At the CCSD(T)//ωB97X-D3(BJ) level, the gas-phase electron-impact dissociative ionization ReOBr + e⁻ → Br⁺ + ReO + 2e⁻ (remark: not checked against measurements; some of this molecule's thresholds have a large triples correction; a ground state's spin is unsure; lacks the spin-orbit correction) shows a thermodynamic threshold energy at 0 K of 15.73 eV.

At the scalar-relativistic CCSD(T) level, a free pair of neutral calcium and iodine atoms (lowest-energy state found, zero impact parameter, as a function of c.m. collision energy) (remark: not checked against measurements) shows a closest-approach distance at 1 eV of 2.128 Å, a closest-approach distance at 3 eV of 2.026 Å, a closest-approach distance at 10 eV of 1.808 Å, a closest-approach distance at 30 eV of 1.518 Å, a closest-approach distance at 100 eV of 1.174 Å and a closest-approach distance at 300 eV of 0.875 Å.

According to LAK on r²SCAN geometries, an O atom (neighbours Ga at 1.80 Å (which has 3 O), Zn at 1.94 Å (5 O), In at 2.11 Å (6 O); 2.75 Å from the defect) at an O vacancy (charge +1; the missing O was bonded to 1 In, 1 Ga and 2 Zn; nearest metals Ga at 1.8 Å, Zn at 2.1 Å, In at 2.3 Å, Zn at 2.7 Å and Ga at 3.5 Å) in a-InGaZnO$_{4}$ obtained at a quenching rate of 270 K ps⁻¹ (remark: a learned potential made the glass; it may ionize in a larger cell; this form is never the stable one in HSE06) has an atomic s spin population ρ$_{s}$ in the PAW sphere of 0.005 electrons and a n$_{p}$↑ − n$_{p}$↓ within the atomic PAW sphere of 0.076 electrons.

According to r²SCAN ΔSCF on r²SCAN+rVV10 geometries, a surface Si atom (bonded to 3 Si, and to F of the adsorbate; 2.0 Å below the adsorbate-free surface's top heavy atom) beside reacted HfF4 (turned into ClF4Hf (with Cl from the slab, on Si)) on dimerized Si(100) (2×1) with a monolayer of Cl, one on each dimer atom (adsorption density 0.85 nm⁻²) (remark: its lab check passed, but had no case like this; other products may be lower) has a Si 2p3/2 core-electron binding energy (CEBE) from the adsorbate-free substrate's vacuum level on a scale anchored to one measured line of 106.21 eV, a silicon 2p3/2 core-electron binding energy shift (ΔCEBE) from the same level in the substrate of 1.29 eV, a Si 2p3/2 initial-state shift vs. the substrate line of 0.94 eV and a Si 2p3/2 final-state shift vs. the substrate line of 0.35 eV.

According to r2SCAN, an O atom (bonded to 2 In, 1 Ga and 1 Zn; 3.50 Å from the defect) at an O vacancy (charge +2; the missing O was bonded to 2 In, 1 Ga and 1 Zn; nearest metals Zn at 1.8 Å, Ga at 2.5 Å, In at 2.6 Å, In at 2.7 Å and Zn at 3.5 Å) in amorphous mixed oxide of indium, gallium and zinc in the atomic proportions 4:2:3 (remark: such values missed their lab check; a learned potential made the glass; the structure isn't a minimum in HSE06) has an electric quadrupole coupling constant C_Q of the O-17 nucleus of 3.00 MHz and an electric field gradient asymmetry parameter of 0.23.

According to r²SCAN+rVV10//rev-vdW-DF2, solid Zr(C11H19O4)2(NEt2)2 (C11H19O4 has SMILES CC(C)(C)OC(=O)C=C([O-])OC(C)(C)C) (molecular lattice, sp. gr. P$\bar{1}$, primitive-cell Z = 4, hypothetical packing borrowed from the Hf congener, ordered version of a disordered structure) (remark: the same calculation in rev-vdW-DF2 missed its lab check on differences between like compounds) has an electronic energy change on sublimation (no vibrational terms) of 176.2 kJ mol⁻¹ and a heat of sublimation at 298 K (approximated as static energy − 2RT) of 171.2 kJ mol⁻¹.

According to RPBE//rev-vdW-DF2, SiCl$_{3}$CH$_{3}$(a) → SiCl$_{2}$CH$_{3}$(a) + Cl(a) on the Ir(111) facet (remark: the reactant is unbound in this method, so this means little) has an E$_{TS}$ − E$_{IS}$, with the adsorbed reactant as initial state of 0.84 eV.

According to r²SCAN-D4//ωB97X-D3(BJ), the gas-phase dissociative electron attachment e⁻ + ReO3Me → ReO2Me + O⁻ (remark: not checked against measurements) has a thermodynamic threshold energy at 0 K of 5.44 eV.

According to r2SCAN, off-center Cl on Al's site in Al2Ti (Cmmm) (the 2d Al site, with the a axis shorter than b) (remark: not checked against measurements) has a defect formation energy relative to the lowest-energy Cl site at the Al-rich limit where a native defect becomes spontaneous of 1.76 eV, a defect formation energy relative to the lowest-energy Cl site at the Ti-rich limit where a native defect becomes spontaneous of 0.01 eV and an E$_{f}$ − E$_{f}$,min for Cl sites at mid-range chemical potentials of 0.60 eV.

According to PBE0-D3(BJ)//ωB97X-D3(BJ), an intermediate of the gas-phase silylation Rh(acac)(cod) + SiH4 → Rh(SiH3)(cod) + Hacac (singlet, whose only reacting bonds are the old Rh-O and the new Rh-Si; Hacac: acetylacetone (enol), acac: acetylacetonate, cod: 1,5-cyclooctadiene) (remark: not checked against measurements) has a H − H(separated reactants) at 298 K of 17.8 kJ mol⁻¹.

According to HSE06 ΔSCF on r²SCAN+rVV10 geometries, a Hf atom (in C7H13HfN2; bonded to 2 N and 5 C, and to O of the surface) of the adsorbed product of the step O-Hf(C5H5)(NMe2)2* + NH3 → O-Hf(C5H5)(NH2)(NMe2)* + HNMe2 (earlier: HfCp(NMe2)3 binds at O-H and loses NMe2 as HNMe2) on α-cristobalite SiO$_{2}$(101) with 4.9 Q³ silanols/nm² (adsorption density 0.61 nm⁻²) (remark: its lab check passed, but had no case like this; its calibration, in a metal, may not carry over; the product may have lower forms; less sure for a transition metal in a compound) has a Hf 4f7/2 core-electron binding energy (CEBE) from the adsorbate-free substrate's vacuum level on a scale anchored to one measured line of 21.66 eV.

According to CCSD(T)//ωB97X-D3(BJ), the gas-phase dissociative ionization e⁻ + Si(nPr)(OMe) → Si(nPr)⁺ + OCH3 + 2 e⁻ (remark: not checked against measurements) has a thermodynamic threshold energy at 0 K of 11.44 eV.

According to r2SCAN, F occupying the oxygen site in amorphous 5:1:3 In-Ga-Zn oxide (E$_{F}$ = E$_{CBM}$, chemical potentials from ½F$_{2}$ and ½O$_{2}$, O site with Zn–O bonds of 1.99 and 2.12 Å and In–O bonds of 2.08 and 2.19 Å before substitution) (remark: a learned potential made the glass; not checked against measurements; one site in one model; may include the glass's own relaxation) has an E$_{f}$ (q = +1) of -1.24 eV.

At the harmonic transition-state theory on RPBE//rev-vdW-DF2 level, the reaction MoO2(NH3)Cl2* → MoO2Cl2* + NH3* on Mo/N-terminated β-Mo2N(001) shows a decadic logarithm of the forward rate coefficient in s⁻¹ at 200 °C of 6.8, a decadic logarithm of the forward rate coefficient in s⁻¹ at 300 °C of 8.1 and a decadic logarithm of the forward rate coefficient in s⁻¹ at 400 °C of 9.0.

According to PBEsol ΔSCF on r²SCAN geometries, Al on Si's site next to interstitial O in β-Si3N4 (P63/m) (charge -1, atom: O with 1 N at 1.51 Å and 1 Al at 1.88 Å, part of the defect) (remark: such values missed their lab check) has an O 1s BE shift referenced to the oxygen-on-nitrogen defect with charge +1 of -3.56 eV.

According to HSE06 ΔSCF on r²SCAN+rVV10 geometries, a C atom (bonded to 3 H and C) of intact adsorbed EtSH on HfO$_{2}$ (amorphous, 6.7 surface OH per nm²) (adsorption density 0.84 nm⁻²) (remark: not checked against measurements; one small patch, and a learned potential made the glass) has a C 1s binding energy shift relative to C bonded to 3 H and C in gas-phase ethanethiol of -1.15 eV.

At the r²SCAN + harmonic transition-state theory level, interstitial H diffusion in intermetallic Ni$_{2}$Al$_{3}$ (P$\bar{3}$m1) (quantum tunneling not included, direction of highest diffusivity, approximately isotropic, H$_{2}$ pressure of 1 bar, extrapolated from the dilute limit neglecting compound formation) (remark: not checked against measurements) shows a log10 permeability in atoms/(m·s) at 100 °C of 5.9, a log10 permeability in atoms/(m·s) at 400 °C of 12.0 and a log10 permeability in atoms/(m·s) at 800 °C of 14.9.

According to r²SCAN+rVV10, one Ag atom on free-standing monolayer 1H-MoS2 with one S vacancy in the upper face, at 2% biaxial tension (remark: this method missed its lab check) has a binding energy at the global-minimum site with respect to the free atom, positive if bound of 2.86 eV, a penetration transition-state energy vs. free atom of 2.13 eV, an energy at the most stable site relative to bulk Ag of 0.30 eV, a saddle-point energy for Ag permeation through the sheet, relative to bulk Ag of 5.30 eV, an energy of the lowest-energy site referenced to the adatom on the pristine sheet of -2.00 eV and an E$_{TS}$ for penetration vs. adatom on the pristine sheet of 3.00 eV.

At the RPBE-D3//r²SCAN+rVV10 level, HNMe2 adsorbed on GaN(0001), with NH2 on three in four of the top Ga atoms and NH3 on the rest (intact molecule, surface coverage 0.95 nm^-2) (remark: not checked against measurements; the slab has an unscreened polarization field) shows an adsorption energy (negative if bound) of -0.42 eV.

At the RPBE level, interstitial N at the Σ5 (210)[001] symmetric tilt grain boundary in CsCl-type RuAl (one solute atom per 1.19 nm²) (remark: not checked against measurements) shows an interstitial segregation energy from bulk RuAl at the lowest-energy segregation site (negative if exothermic) of -0.13 eV.

According to PBEsol ΔSCF on r²SCAN+rVV10 geometries, an N atom (in C9H24HfN3; bonded to 2 C and Hf) of the adsorbed product of the step Hf(NEtMe)4 → Hf(NEtMe)3* + NEtMe* on bare TiN(100) surface (adsorption density 0.86 nm⁻²) (remark: not checked against measurements; the product may have lower forms; the hole is probably overscreened in this small cell) has a core-level N 1s binding-energy shift (relative to N bonded to 2 C and Hf in gaseous Hf(NEtMe)4, after adding the adsorbate-free surface's work function) of -0.94 eV.

According to HSE06 ΔSCF on r²SCAN+rVV10 geometries, a C atom (bonded to O and 3 C) of gaseous 1-dimethylamino-2-methyl-2-propanol (Hdmamp) (molecule in isolation) has an E$_{B}$(C 1s) (E$_{vac}$ = 0, calibrated to one experimental line) of 291.87 eV and a ΔE$_{B}$(C 1s) relative to C bound to 4 H in CH$_{4}$(g) of 1.03 eV.

At the RPBE//r²SCAN+rVV10 level, the reaction WCl4* → WCl3* + Cl* (further dissociation; following WCl5 → WCl4* + Cl*; the grafted W is bonded to four W of the surface) on W(110) clean surface (1.13 nm² simulation cell) (remark: not checked against measurements) shows a reaction energy to the product at the most stable site found of 0.15 eV.

According to BEEF-vdW on rev-vdW-DF2 geometries, an ordered monolayer of the silanetriol C10H7F17O3Si (O-H* + R-Si(OH)3 → O-Si(OH)2R* + H2O, R = 1H,1H,2H,2H-perfluorodecyl) on hydroxylated α-Al2O3(0001), with 15.3 bridging OH per nm² (remark: not checked against measurements; the silanes aren't cross-linked; a small difference, which magnifies errors) has a differential reaction energy per molecule from 2.56 to 3.41 molecules/nm² (negative = favorable) of -0.7 eV.